When Br6IrKLi (P-31c) is calculated with r²SCAN+rVV10, the resistivity times mean free path along worst axis is 669 ×10⁻¹⁶ Ω m² and the spin polarisation of current is -100 %.
When Pd6SbSn2 (P-62m) is calculated with r2SCAN, the resistivity times mean free path along worst axis is 20.3 ×10⁻¹⁶ Ω m².
We ran r2SCAN on Al2Sr (P4/nmm) and found that its resistivity times mean free path along worst axis is 237 ×10⁻¹⁶ Ω m².
We ran r2SCAN on Cu3La4Ni (Pm) and found that its resistivity times mean free path along worst axis is 22.1 ×10⁻¹⁶ Ω m².
When CaSc4S6 (Cmcm) is calculated with r2SCAN, the resistivity times mean free path along worst axis is 276 ×10⁻¹⁶ Ω m².
We ran r2SCAN on Nb14MoIr (P4/mmm) and found that its resistivity times mean free path along worst axis is 7.20 ×10⁻¹⁶ Ω m².
When Nb2MoS6 (C2/m) is calculated with r²SCAN+rVV10, the resistivity times mean free path along worst axis is 134 ×10⁻¹⁶ Ω m².
When ScRu4Ge3 (I4/mmm) is calculated with r2SCAN, the resistivity times mean free path along worst axis is 22.8 ×10⁻¹⁶ Ω m².
When Ca2Cu4SnGe3 (P-4m2) is calculated with r2SCAN, the resistivity times mean free path along worst axis is 15.7 ×10⁻¹⁶ Ω m².
When GaNb2Pd9 (P4/mmm) is calculated with r2SCAN, the resistivity times mean free path along worst axis is 24.9 ×10⁻¹⁶ Ω m².
We ran r2SCAN on K3CeTa2O9 (P-3m1) and found that its resistivity times mean free path along worst axis is 54.2 ×10⁻¹⁶ Ω m² and its spin polarisation of current is -100 %.
We ran r2SCAN on AlU (Pmma) and found that its resistivity times mean free path along worst axis is 14.7 ×10⁻¹⁶ Ω m².
We ran r2SCAN on Au5BaY4 (P4/mmm) and found that its resistivity times mean free path along worst axis is 36.7 ×10⁻¹⁶ Ω m².
We ran r2SCAN on MgMnPd6 (P4/mmm) and found that its resistivity times mean free path along worst axis is 15.2 ×10⁻¹⁶ Ω m².
When Al6PtSi4Y2 (R-3m) is calculated with r2SCAN, the resistivity times mean free path along worst axis is 90.1 ×10⁻¹⁶ Ω m².
When La3IrAs (Cmcm) is calculated with r²SCAN+rVV10, the resistivity times mean free path along worst axis is 37.7 ×10⁻¹⁶ Ω m² and the spin polarisation of current is -10 %.
When La3NRu (Pnma) is calculated with r2SCAN, the resistivity times mean free path along worst axis is 46.6 ×10⁻¹⁶ Ω m².
We ran r2SCAN on Ru6Ti5Zn (Immm) and found that its resistivity times mean free path along worst axis is 17.9 ×10⁻¹⁶ Ω m².
We ran r2SCAN on ordered ScAs0.8P0.2 (I4/m) and found that its resistivity times mean free path along worst axis is 53.1 ×10⁻¹⁶ Ω m².
When Ag2LaSn2 (C2/m) is calculated with r2SCAN, the resistivity times mean free path along worst axis is 37.3 ×10⁻¹⁶ Ω m².
We ran r2SCAN on GaMgNi (Imma) and found that its resistivity times mean free path along worst axis is 24.9 ×10⁻¹⁶ Ω m².
We ran r2SCAN on CuIrRh (P4/nmm) and found that its resistivity times mean free path along worst axis is 10.1 ×10⁻¹⁶ Ω m².
When Pd2Ta (Immm) is calculated with r2SCAN, the resistivity times mean free path along worst axis is 19.2 ×10⁻¹⁶ Ω m².
We ran r2SCAN on Ba6IrPtAg2 (R3) and found that its resistivity times mean free path along worst axis is 38.4 ×10⁻¹⁶ Ω m².